First-principles data

DFT-r2SCAN predicts that Ta8C6N3 [P-31m] has a volume of 11.4 Å^3/atom.